First-principles data

trigonal SrAg2S2 in P-3m1; LDA (remark: doubtful); static dielectric constant κ: 14.2